Simulation summary

When N on the B site paired with B on the N site in h-boron nitride (at the measured lattice, charge +1, spin 1/2, about Cs symmetry, nucleus: N with 1 N at 1.34 Å and 2 B at 1.45 to 1.54 Å, with the most spin) is calculated with PBEsol on HSE06 geometries (remark: the sign means little, as η is near 1), the e²Qq/h (¹⁴N) is 3.10 MHz. When Ca substituting for Al paired with Ca substituting for Al in 2H-aluminum nitride (charge 0, spin 1, about C1 symmetry, nucleus: N with 3 Al at 1.90 to 1.95 Å and 1 Ca at 2.19 Å, 3.4 Å from the atom with the most spin) is calculated with r2SCAN on HSE06 geometries, the e²Qq/h (¹⁴N) is 4.29 MHz and the site spin magnetisation (Voronoi-cell integration) is 0.668 electrons. We ran r2SCAN on HSE06 geometries on Zn substituting for Ga paired with Al substituting for Ga in wurtzite gallium(III) nitride (charge 0, spin 1/2, about C1 symmetry, nucleus: N with 3 Ga at 1.91 to 1.95 Å and 1 Zn at 1.98 Å, 3.34 Å from the atom with the most spin) (remark: the sign means little, as η is near 1) and found that its e²Qq/h (¹⁴N) is -0.72 MHz.